| Crystal | Space group | Case | Method | Result |
|---|---|---|---|---|
| TiPdSi | P-62m, #189 | (10-10) slab, 9.2 Å film | PBEsol | surface energy 2.3 J/m2 |
| CsUAgSe<sub>3</sub> | Cmcm, #63 | (110) slab, 4.0 Å film | r²SCAN | calculated band gap 1.1 eV |
| anti-K2NiF4-type K<sub>4</sub>OBr<sub>2</sub> | - | (100) slab, 10.2 Å film | r²SCAN | ionization energy 2.7 eV |
| Hf<sub>6</sub>C<sub>5</sub> | R-3m, #166 | - | rMS-RPBEl | density of states within about 0.4 eV of the Fermi level 0.385 states/eV per atom |